Calculated properties

| compound | functional | remark | result |
|---|---|---|---|
| film of CaBr2(110) on Gd3NbO7(111) | r2SCAN+rVV10 | - | ideal work of separation 1.16 J/m²; smallest cross-interface atomic separation 2.17 Å; interfacial dipole shift 3.68 eV |
| film of TiGe2(111) on NiSi(011) | r2SCAN+rVV10 | - | ideal work of separation 2.40 J/m²; smallest cross-interface atomic separation 2.27 Å; contact potential V_c -0.308 eV |
| film of TlBr(110) on La2O2Te(101) | r2SCAN+rVV10 | - | ideal work of separation 0.751 J/m²; smallest cross-interface atomic separation 2.52 Å; interfacial dipole shift 1.82 eV |
| film of Al(111) on RbBr(100) | r2SCAN+rVV10 | this method failed a lab check: work of separation | ideal work of separation 0.266 J/m² |
| film of In(001) on Bi4Si3O12(100) | r2SCAN+rVV10 | this method failed a lab check: work of separation | ideal work of separation 0.812 J/m² |
| C2/c Pd5B2(100) on R-3m GeSb2Te4(0001) | r2SCAN+rVV10 | this method failed a lab check: work of separation | ideal work of separation 1.50 J/m² |
| film of Mg4Nb2O9(0001) on CdTe(111)B | r2SCAN+rVV10 | - | ideal work of separation 0.748 J/m²; smallest cross-interface atomic separation 2.23 Å; interfacial dipole shift -0.489 eV |
| P6/mmm YB2(10-11) on P63/mmc Zr(0001) | r2SCAN+rVV10 | - | ideal work of separation 3.12 J/m²; smallest cross-interface atomic separation 2.45 Å; contact potential V_c -1.04 eV |
| film of SrPd2(110) on Zr5Ge3(10-10) | r2SCAN+rVV10 | - | ideal work of separation 3.47 J/m²; smallest cross-interface atomic separation 2.43 Å; contact potential V_c 0.239 eV |
| Cmce BaB2Se6(001) on R-3m Ca2PI(10-11) | r2SCAN+rVV10 | - | ideal work of separation 0.246 J/m²; smallest cross-interface atomic separation 3.06 Å; interfacial dipole shift -0.153 eV |
| film of V5Si3(100) on SrCaGe(100) | r2SCAN+rVV10 | this method failed a lab check: work of separation | ideal work of separation 2.03 J/m² |
| film of LiCoO2(10-14) on monoclinic Al2O3(100) | r2SCAN+rVV10 | - | ideal work of separation 2.44 J/m²; smallest cross-interface atomic separation 1.89 Å; interfacial dipole shift -0.476 eV |